DFT results

With PBE0-D3(BJ), we obtain for the gas-phase reaction ZnHMe → Zn + CH4 (remark: not checked against measurements) a reaction enthalpy ΔHr at T = 298 K of -34.3 kJ/mol and an entropy change of the reaction at 298 K and 1 bar of 94 J/(mol K).
Calculations on an I atom (bonded to Hf, and to 2 Ru of the surface; one of 2 alike) of intact adsorbed HfI4 on bare (0001)-oriented ruthenium surface (areal coverage of 0.99 per square nanometer) with RPBE ΔSCF on r2SCAN+rVV10 geometries (remark: its lab check passed, but had no case like this; partly dissociated, with a bond stretched by over 18%) yield a BE(I 3d5/2) relative to the Fermi edge with single-line experimental calibration of 620.14 eV.
Calculations on Se_Al in cubic Al in Fm-3m, #225 with RPBE + defect scattering theory yield a residual resistivity increase per at.% of defects, dilute limit of 3.05 μΩ cm per at.%.
With r2SCAN+rVV10, we obtain for the removal of one surface atom as Mo(g) on initially bare Mo(110), after adsorbing 1.2 F per nm² (0.84 nm² cell) (remark: not checked against measurements; an upper bound) an energy required for removal at the least strongly held site found, any ligands being taken from the surface of 7.10 eV.
With ωB97M-V//ωB97X-D3(BJ), we obtain for gaseous Sb(OEt)3 (name: triethoxoantimony) an O 2p component of the MO emptied upon vertical ionization of 56 %, a Sb 5p component of the MO emptied upon vertical ionization of 15 %, a Sb 5s component of the MO emptied upon vertical ionization of 12 %, a C 2p component of the MO emptied upon vertical ionization of 8 %, a H 1s component of the MO emptied upon vertical ionization of 6 % and an rms radius of the orbital vacated by ionization without geometry relaxation of 2.1 angstrom.
With ωB97X-D3(BJ), we obtain for the gas-phase ligand-exchange reaction SiCl4 + AlH(CH3)2 → SiHCl3 + Al(CH3)2Cl an entropy change of the reaction at 298 K and 1 bar of 15.0 J/(mol K) and a ΔZPVE from reactants to products of 6.2 kJ/mol.
Calculations on the H2SO4-aided aqueous reaction of water with the SiO2 model cluster SiF3-OSiH3 that breaks the Si–O bond (3 additional explicit water molecules, 1 M preassociated etchant, associative pathway) with ωB97M-V/SMD//B3LYP-D4 (remark: this method missed its lab check; the change with temperature is unreliable) yield a ΔG‡(80 °C, largest rise from reactants or any earlier minimum) of 56.9 kJ/mol, a base-10 logarithm of the per-bond Eyring rate in s⁻¹ at 80 °C and a pre-associated etchant concentration of 1 mol L⁻¹ of 4.5, a ΔG‡(160 °C, largest rise from reactants or any earlier minimum) of 73.0 kJ/mol and a base-10 logarithm of the per-bond Eyring rate in s⁻¹ at 160 °C and a pre-associated etchant concentration of 1 mol L⁻¹ of 4.2.
With ωB97M-V/SMD//B3LYP-D4, we obtain for the aqueous oxidation of the Si-Si bond of SiH2-SiH2 in the ring SiH2(SiH2)4 (a cluster model of amorphous silicon) by HO2⁻ (explicit solvation by 3 extra waters, 1 molar etchant, oxidation in more than one elementary step) (remark: this method missed its lab check) an in vacuo electronic energy contribution to the free energy of activation at 25 °C of -77.6 kJ/mol, a continuum solvation contribution to the Gibbs energy of activation at 25 °C of 76.3 kJ/mol, a zero-point component ΔE_ZPE of the Gibbs activation energy at 25 °C of 2.9 kJ/mol, a thermal enthalpy contribution to ΔG‡ at 25 °C of 2.6 kJ/mol and a −TΔ‡S (25 °C) of 47.7 kJ/mol.
Calculations on Cl in place of Si at the WSi2(110) (tetragonal) / TiN(111) (Ti-terminated) coincidence interface (Γ = 1/0.71 atoms/nm², 4:9 interface supercell, twisted by 0.2°, TiN lattice strained 1.2% and 0.4%) with r2SCAN meta-GGA (remark: this method missed its lab check; an idealized interface, with no sites tried inside the TiN; the conductor would break within itself first) yield a Rice-Wang change in work of separation per solute atom, solute on the WSi2 fracture surface (negative if embrittling) of -3.78 eV and a ΔW_sep (solute on the WSi2 fracture surface) of -0.85 J m-2.
Calculations on the gas-phase dissociation GeF(OH)2 → GeF(OH) + OH with ωB97M-V//ωB97X-D3(BJ) (remark: not checked against measurements) yield a ΔE_diss(0 K) of 1.88 eV.
Calculations on wurtzite AlN co-doped with Hf on 4.17% of cation sites and C on 4.17% of anion sites (zero pressure, one Al46Hf2C2N46 SQS) with r2SCAN meta-GGA (remark: the same calculation in r2SCAN+rVV10 missed its lab check) yield an ε∞ (E ⊥ c) of 4.41 and a high-frequency dielectric constant parallel to the c axis of 4.67.
Calculations on SiH4 adsorbed on Rh(111) with an Cl precoverage of 6.0 nm⁻² (1.01 nm² of surface per periodic cell) with rev-vdW-DF2 (remark: a pose with a barely broken bond is lower; an adsorbed state may be short-lived; it may split as it lands) yield a net atoms-in-molecules (AIM) charge of the adsorbate of 0.51 e, a ΔΦ_ads of 0.13 eV and a largest harmonic frequency of the adsorbed species of 2162 cm^-1.